First-principles data

Compound  System  Method  Remark  Density of states within about 0.2 eV of the Fermi level [states/eV per atom]
T′-PdLa2O4  under an applied pressure of 4 GPa  r2SCAN meta-GGA  doubtful  0.258